{"formula": "Sn4Mn4La3", "sg": "Immm", "xc": "r2SCAN meta-GGA", "G [GPa]": 45, "Young's modulus (Y) [GPa]": 109}
{"formula": "NbGa15Se40", "sg": "P1", "xc": "r2SCAN+rVV10", "G [GPa]": 13, "Young's modulus (Y) [GPa]": 32}
{"formula": "Ta15NiZn8N32", "sg": "C2", "xc": "r2SCAN meta-GGA", "G [GPa]": 90, "Young's modulus (Y) [GPa]": 234}
{"formula": "Cr5W3", "sg": "Amm2", "xc": "GGA-PBEsol", "G [GPa]": 130, "Young's modulus (Y) [GPa]": 339}
{"formula": "Gd2CaTe4", "sg": "P2/m", "xc": "r2SCAN meta-GGA", "G [GPa]": 22, "Young's modulus (Y) [GPa]": 55}
{"formula": "Bi2Ba2O5", "sg": "P2_1/c", "xc": "r2SCAN meta-GGA", "G [GPa]": 25, "Young's modulus (Y) [GPa]": 64}
{"formula": "chalcopyrite SnZnAs2", "sg": "I-42d", "xc": "r2SCAN+rVV10", "G [GPa]": 36, "Young's modulus (Y) [GPa]": 90, "expt.": "Young's modulus 97.7 GPa"}
{"formula": "Ta4N5", "sg": "I4/m", "xc": "GGA-PBEsol", "G [GPa]": 186, "Young's modulus (Y) [GPa]": 467}